Calculated properties

With r²SCAN+rVV10, we obtain for the reaction BuSH → C4H9S* + H* (by C-H scission; BuSH = butanethiol) on bare Ru(10-10) (0.92 nm² cell) (remark: its electronic state is in doubt; r2SCAN+rVV10's magnetism here may be an artefact) a q<sub>Bader</sub> of the reacting Ru atom at the transition state of 0.10 e, a q<sub>Bader</sub> of the reacting C atom at the transition state of -0.17 e and a q<sub>Bader</sub> of the reacting H atom at the transition state of -0.06 e.